Within HISS, O vacancy with added S near the amorphous HfO₂/amorphous InGaZn₄O₇ interface (0.6 Å into the amorphous InGaZn4O7 from interface 1) (remark: one site in one model; a nearby site is lower; a lower state of another sort isn't counted; includes a wider rearrangement of the stack; a lower structure may be missing; not checked against measurements) is found to have an energy required to remove the S atom to a free neutral atom at fixed defect charge +2 of 2.75 eV, an energy released on binding a free S atom, with the Fermi level at the valence-band maximum of amorphous InGaZn₄O₇ of 7.89 eV, an energy required to remove the S atom to a free atom, with the Fermi level at midgap of amorphous InGaZn₄O₇ of 4.50 eV and a dissociation energy for release of a free S atom, E_F = E_CBM of a-InGaZn₄O₇ of 4.47 eV.